Simulation summary

Within HSEsol, YScN2 (Cm, monoclinic) (remark: doubtful: the step to a band edge, which was taken from another method's bands, may not hold here) is found to have a computed E_g of 0.82 eV.